Calculated properties

Si4Ge3Sn (Pm), +2% biaxial strain in the (001) plane, other dimensions held by PBEsol (remark: doubtful: the gap is so narrow that the bands may be crossed or inverted) → calculated band gap 0.04 eV
HfZr₂Nb₂N₅ (Cm), -1.5% strain applied along the [010] axis by PET-MAD-S 1.6 (machine-learned potential) → volume 11.5 Å³ per atom
HfSi₃O₈ (P4̄m2), at 12 GPa by RPBE → volume 9.8 Å³ per atom
WMoS₄ (P6̄m2), (0001) in-plane biaxial strain of +2% by PBE+D3(BJ) → lowest optical phonon at the zone centre (negative if imaginary) 31.51 cm⁻¹
InSbSeTe₂ (R3m) by PBE+D3(BJ) → lowest optical phonon at the zone centre (negative if imaginary) 48.39 cm⁻¹
HfZrO4 (Pmmn), +2.25% shear strain between [100] and [001] by PBEsol → energy relative to the unstrained cell 0.496 meV/atom, shear stress 0.648 GPa
AuPdSn₂ (P3̄m1), at the lattice parameters of AuInSn₂ by r²SCAN+rVV10 → calculated band gap 0.00 eV
YScNb₂O₈ (P1) by PBE → calculated band gap 2.81 eV